DFT results

Formula  Symmetry  Method  Result
2H-VS2  -  HSE06+D3(BJ)  volume 16.3 Å³/atom
Cu3Ta  P4/mmm, no. 123  HSE06  formation energy 0.46 eV/atom